PET-OMat-S+D3(BJ) (machine-learned potential) run on ZrSn2Se6 in P-3m1, P substituting for Se (site 3 of 3), 1 in 24 finished: substitution energy E_sub = 1.6 eV
SevenNet-0 (machine-learned potential) run on InAl5As6 in C2, no. 5, Cd replacing In, substituted fraction x = 1/4 finished: substitution energy E_sub = 0.1 eV
PET-OMat-S (machine-learned potential) run on ordered Mg0.4Cd0.6Se in Cm, no. 8, Bi replacing Se (site 1 of 5), substituted fraction x = 1/15 finished: substitution energy E_sub = 2.7 eV
DFT-r2SCAN run on tribarium tungstate in C2/m, no. 12, Se replacing O (3-fold site), substituted fraction x = 1/24 (remark: doubtful) finished: substitution energy E_sub = 2.6 eV
DFT (LDA) run on CuNiP in F-43m, no. 216, Zn replacing Ni, substituted fraction x = 1/8 (remark: doubtful: it includes the strain energy of another functional's geometry) finished: substitution energy E_sub = 0.7 eV
DFT-r2SCAN run on Ca4MgAg in P4/mmm, no. 123, Li replacing Ag, substituted fraction x = 1/4 finished: substitution energy E_sub = 0.6 eV
DFT-PBEsol run on ZnTa2N4 in I41/amd, no. 141, Li replacing Zn, substituted fraction x = 1/4 finished: substitution energy E_sub = 0.4 eV
DFT (LDA) run on ZrNbAlC in P-3m1, Sn substituting for Al, 1 in 8 (remark: doubtful: it includes the strain energy of another functional's geometry) finished: substitution energy E_sub = -0.6 eV
PET-OMat-S (machine-learned potential) run on aluminum antimonide, Fe replacing Al, substituted fraction x = 1/27 finished: substitution energy E_sub = 1.9 eV
DFT-r2SCAN run on RbKAuSb in P21/m, no. 11, Ca replacing Rb, substituted fraction x = 1/8 (remark: doubtful) finished: substitution energy E_sub = 0.6 eV
DFT-PBEsol run on lutetium polonide in Fm-3m, no. 225, Zr replacing Lu, substituted fraction x = 1/16 finished: substitution energy E_sub = 1.1 eV
SevenNet-l3i5 (machine-learned potential) run on Fe11Si5 in Pm-3m, no. 221, As replacing Fe (next to 8 Fe), substituted fraction x = 1/22 finished: substitution energy E_sub = 0.4 eV
DFT (LDA) run on CaAu2Al in R-3m, no. 166, Zr replacing Ca, substituted fraction x = 1/8 (remark: doubtful: it includes the strain energy of another functional's geometry) finished: substitution energy E_sub = 0.8 eV
DFT-HSE06 run on Ta2NbW4 in Cm, Zr substituting for Ta (8-fold site), 1 in 8 (remark: doubtful: it includes the strain energy of another functional's geometry) finished: substitution energy E_sub = 1.0 eV
DFT-r2SCAN run on Sr2Au4Ga3Ge in C222, no. 21, In replacing Ga (4-fold site), substituted fraction x = 1/9 finished: substitution energy E_sub = 0.1 eV
DFT-HSE06 run on Ba3Ga5 in P63/mmc, no. 194, Y replacing Ba (18-fold site), substituted fraction x = 1/12 finished: substitution energy E_sub = 1.1 eV